Within HSE, monoclinic HgBi2F8 (space group C2/m) is found to have a density of 7.016 g/cm³, a mean distance to the nearest neighbour of 2.180 Å, a lattice constant a of 10.68 Å, a lattice constant b of 7.482 Å, a lattice constant c of 4.886 Å and a β of the conventional cell of 110.9 °.
Within r²SCAN, cubic FeRhCoSi (space group F-43m) (-1% uniaxial strain along [001]) is found to have a density of 8.405 g/cm³, a mean distance to the nearest neighbour of 2.508 Å, a shortest distance from Si to its first shell of neighbours of 2.508 Å, a longest distance from Si to its first shell of neighbours of 2.508 Å and a mean transverse strain of 0.401 %.
rhombohedral TlCuAgInCl6 (space group R3) was studied in r²SCAN, where its density equals 4.134 g/cm³, its mean distance to the nearest neighbour equals 2.469 Å, its lattice constant a equals 6.719 Å, its mean distance from Cu to its 3 nearest neighbours equals 2.242 Å and its mean distance from Ag to its 3 nearest neighbours equals 2.697 Å.
tetragonal Sc3Ir2In (space group P4/mmm) was studied in r²SCAN, where its density equals 9.376 g/cm³, its mean distance to the nearest neighbour equals 2.826 Å, its lattice constant a equals 3.139 Å, its lattice constant c equals 11.40 Å and its mean distance from the In site to its 14 nearest neighbours equals 3.321 Å.
Within r²SCAN, tetragonal InHfSb (space group P4/nmm) is found to have a density of 9.519 g/cm³, a mean distance to the nearest neighbour of 2.946 Å, a lattice constant a of 4.534 Å, a lattice constant c of 7.043 Å and a mean distance from the In site to its 9 nearest neighbours of 3.124 Å.
tetragonal YScV2O8 (space group I-4) was studied in r²SCAN, where its density equals 4.513 g/cm³, its mean distance to the nearest neighbour equals 1.821 Å, its lattice constant a equals 4.951 Å, its lattice constant c equals 10.92 Å, its mean distance from Sc to its 8 nearest neighbours equals 2.263 Å and its mean distance from Y to its 8 nearest neighbours equals 2.340 Å.
CdYSn2 (space group P4/mmm) was studied in r²SCAN, where its density equals 7.350 g/cm³, its mean distance to the nearest neighbour equals 3.238 Å, its lattice constant a equals 4.739 Å, its lattice constant c equals 4.413 Å and its mean distance from the Cd site to its 12 nearest neighbours equals 3.276 Å.
Within r²SCAN, hexagonal V4AgCuC2 (space group P-6m2) is found to have a density of 6.963 g/cm³, a mean distance to the nearest neighbour of 2.186 Å, a lattice constant a of 2.885 Å, a lattice constant c of 13.20 Å and a mean distance from the Ag site to its 12 nearest neighbours of 2.878 Å.
monoclinic Y2In2Se (space group C2/m) was studied in r²SCAN (remark: doubtful: two programs disagree under PBEsol), where its density equals 6.220 g/cm³.
monoclinic WRe2S2Se4 (space group Cm) was studied in r2SCAN+D3(BJ), where its density equals 8.770 g/cm³, its mean distance to the nearest neighbour equals 2.436 Å, its lattice constant a equals 16.04 Å, its lattice constant b equals 3.154 Å, its lattice constant c equals 7.509 Å and its β of the conventional cell equals 111.1 °.
triclinic AsSe4SF (space group P1) was studied in rVV10, where its density equals 4.172 g/cm³, its mean distance to the nearest neighbour equals 2.199 Å, its lattice constant a equals 4.098 Å, its lattice constant b equals 4.950 Å, its lattice constant c equals 9.061 Å and its mean distance from S to its nearest neighbour equals 2.264 Å.
CuVO3 (space group Cmcm) was studied in r²SCAN, where its density equals 3.898 g/cm³, its mean distance to the nearest neighbour equals 1.777 Å, its lattice constant a equals 5.319 Å, its lattice constant b equals 10.08 Å, its lattice constant c equals 5.164 Å and its mean distance from the Cu site to its 5 nearest neighbours equals 2.091 Å.
Within r²SCAN, trigonal AlBP2 (space group P3m1) is found to have a density of 2.593 g/cm³, a mean distance to the nearest neighbour of 2.108 Å, a lattice constant a of 3.511 Å, a lattice constant c of 11.96 Å and a mean distance from the Al site to its 4 nearest neighbours of 2.284 Å.
Within r²SCAN, hexagonal Ag2LaZn3 (space group P6/mmm) is found to have a density of 7.942 g/cm³, a mean distance to the nearest neighbour of 2.799 Å, a lattice constant a of 5.449 Å, a lattice constant c of 4.479 Å and a mean distance from the Ag site to its 6 nearest neighbours of 2.737 Å.
Within r²SCAN, tetragonal InScB2N4 (space group I-42m) is found to have a density of 5.070 g/cm³, a mean distance to the nearest neighbour of 1.770 Å, a lattice constant a of 4.079 Å, a lattice constant c of 9.345 Å and a mean distance from the Sc site to its 4 nearest neighbours of 2.050 Å.
tetragonal BaSrSbF (space group P4/nmm) was studied in r²SCAN, where its density equals 4.724 g/cm³, its mean distance to the nearest neighbour equals 3.004 Å, its lattice constant a equals 5.135 Å, its lattice constant c equals 9.749 Å and its mean distance from the Sb site to its 4 nearest neighbours equals 3.269 Å.